Simulation summary

Formula; Case; Method; Remark; Electron affinity [eV]
WS2; two-dimensional structure; revPBE; -; 3.7
Si3H; two-dimensional structure, two layers, parallel, H over a hollow; PBE0@PBE; -; 3.1
ScSbTe3; two-dimensional structure, two layers, turned 180°, Te over Te; LDA; doubtful; 3.5
MoSSe; two-dimensional structure, two layers, turned 180°, S over Se; HSE; doubtful; 3.4
Bi2SSe2; two-dimensional structure, two layers, parallel, Se over Bi; HSE06+D3(BJ); -; 4.9
MoS2; two-dimensional structure; LDA; -; 4.2
ZrS2; two-dimensional structure, two layers, parallel, S over a deeper S; LDA; -; 5.8
PtO2; two-dimensional structure, two layers, turned 180°, O over a deeper O; HSE06@PBE; -; 5.1
ordered In0.5Ga0.5O; two-dimensional structure, two layers, turned 180°, O over O; GGA-PBE; doubtful: the smearing may have much effect on the result; 7.1
Sb2Se2Te; two-dimensional structure, two layers, parallel, Se over Se; LDA; doubtful; 4.6
ordered AlSe0.5S0.5; two-dimensional structure; r²SCAN+D3(BJ); -; 3.9
HfSSe; two-dimensional structure, two layers, turned 180°, S over S; LDA; -; 5.3
InTe; two-dimensional structure, two layers, parallel, Te over a hollow; PBEsol+D3; doubtful; 4.0
MoSe2; two-dimensional structure; GGA-PBEsol; -; 3.8
BeSiCS; two-dimensional structure, two layers, turned 180°, S over C; PBEsol+D3(BJ); doubtful: the smearing may have much effect on the result; 4.5
HfSe2; two-dimensional structure, two layers, turned 180°, Se over a deeper Se; HSE06+D3(BJ)-ATM; doubtful; 4.9
WTe2; sheet; rev-vdW-DF2; -; 3.8
SbBiSeTe2; sheet, two layers, turned 180°, Te over Se; PBE+D3; doubtful; 4.6
GeBrI; two-dimensional structure, two layers, turned 180°, I over Ge; LDA; doubtful; 4.9
MoTe2; two-dimensional structure; HSE; -; 3.6
InGaSeTe; two-dimensional structure, two layers, parallel, Se over a hollow; PBE+D3(BJ); doubtful; 4.6
Sb2SeTe2; two-dimensional structure, two layers, parallel, Te over Sb; HSE06@PBE; doubtful; 4.7
AsSbSe2Te; sheet, two layers, turned 180°, Se over As; PBE+D3; doubtful; 4.6
MnS2; two-dimensional structure; r²SCAN; not the ground state; 5.5